Computed values

Crystal	Space group	Functional	Result
O6SnSr2Zr	P21/c	DFT (PBEsol)	modulus of rigidity (Hill average) 84.34 GPa; VRH-averaged elastic modulus E 214.8 GPa; isotropic Poisson ratio (VRH) 0.273; polycrystalline longitudinal sound velocity 6.741 km s⁻¹; aggregate shear-wave velocity VS 3.766 km s⁻¹
AgRu5Sc6	Immm	SevenNet-0 (machine-learned potential)	modulus of rigidity (Hill average) 32.72 GPa; VRH-averaged elastic modulus E 91.10 GPa; isotropic Poisson ratio (VRH) 0.392; polycrystalline longitudinal sound velocity 5.085 km s⁻¹; aggregate shear-wave velocity VS 2.143 km s⁻¹; Debye temperature from elastic constants 279.8 K
Cs2PdSe2	Pbam	MACE-MPA-0 (machine-learned potential)	modulus of rigidity (Hill average) 11.02 GPa; VRH-averaged elastic modulus E 28.96 GPa; maximum zone-centre phonon frequency ω_max of the modelled cell 205.1 1/cm; isotropic Poisson ratio (VRH) 0.314; polycrystalline longitudinal sound velocity 2.800 km s⁻¹; aggregate shear-wave velocity VS 1.457 km s⁻¹
AlGa3Mg2Pt4	Fmm2	PET-MAD-S 1.6 (machine-learned potential)	modulus of rigidity (Hill average) 34.63 GPa; VRH-averaged elastic modulus E 94.32 GPa; maximum zone-centre phonon frequency ω_max of the modelled cell 365.7 1/cm; excess enthalpy over a mechanical mixture of Pmmn MgPt2Ga2 and Pmmn MgPt2Al2 1.763 meV/atom; isotropic Poisson ratio (VRH) 0.362; polycrystalline longitudinal sound velocity 3.897 km s⁻¹